Simulation summary

- NiCO3 (R-3c), +0.5% biaxial strain in the (0001) plane: DFT-PBE total magnetic moment per atom 0.00 μB/atom
- InGa2P3 (P3m1): DFT-PBEsol E_f -0.31 eV/atom
- Ni₂PdPtGe₄ (#6): DFT-PBE DOS within ~0.2 eV of E_F 0.306 states/eV per atom
- Ba2Ti2Fe2As4O (I4/mmm), +6.75% shear strain between [001] and [110]: DFT-PBEsol DOS within ~0.4 eV of E_F 0.658 states/eV per atom, total energy per atom referenced to zero strain 12.47 meV atom⁻¹, tangential stress 3.115 GPa